First-principles data

According to r2SCAN+rVV10, a loss peak (mostly the antisymmetric C-H stretch of CH3 bonded to C) in the infrared difference spectrum (after less before, reacting groups only, field normal to the surface, 20 cm-1 line width) of the step O-Ru(EtCp)* + N2H4 → O-Ru(NHNH2)* + EtCpH (earlier: Ru(EtCp)(dmpd) binds at O-H and loses dmpd as Hdmpd; dmpd = 2,4-dimethylpentadienyl) on α-cristobalite SiO2(101) with a single-silanol density of 4.9 nm⁻² (in-plane cell area of 1.6 nm²) (remark: not checked against measurements; the product may have lower forms) has an infrared (IR) absorption intensity lost per simulation cell, as for one line of the same height of 16 km/mol.
At the r2SCAN+rVV10 level, a loss peak (mostly the O-H stretch of hydrogen-bonded OH bonded to two Al) in the infrared difference spectrum (after less before, reacting groups only, field normal to the surface, 20 cm-1 line width) of the step O-H* + (O)2MoF4* → (O)3MoF3* + HF (earlier: MoF6 binds at O-H and loses F as HF, then the grafted group loses F as HF to another O-H) on hydroxylated (0001) surface of α-Al2O3 at a bridging OH coverage of 15.3 nm⁻² (in-plane cell area of 1.4 nm²) (remark: not checked against measurements; the product may have lower forms) shows an infrared (IR) absorption intensity lost per simulation cell, as for one line of the same height of 49 km/mol.
According to r2SCAN+rVV10, a loss peak (mostly the O-H stretch of OH bonded to Ge) in the infrared difference spectrum (after less before, reacting groups only, field normal to the surface, 20 cm-1 line width) of the step O-H* + MoO2Cl2 → O-MoO2Cl* + HCl on Ge(100)-(2×1), with one OH and one H on each dimer, and every OH on the same side of the row (1.3 nm² cell) (remark: not checked against measurements; the product may have lower forms) has an infrared (IR) absorption intensity lost per simulation cell, as for one line of the same height of 16 km/mol.
According to r2SCAN+rVV10, a loss peak (mostly the Ge-H stretch of GeH bonded to three Si) in the infrared difference spectrum (after less before, reacting groups only, field normal to the surface, 20 cm-1 line width) of the step Cl* + H* → HCl(g) (at the two atoms of one dimer (Si-Cl and Ge-H)) on otherwise uncovered (001) face of silicon in its 2×1 reconstruction (in-plane cell area of 2.4 nm²) (remark: not checked against measurements; the product may have lower forms) has an infrared (IR) absorption intensity lost per simulation cell, as for one line of the same height of 16 km/mol.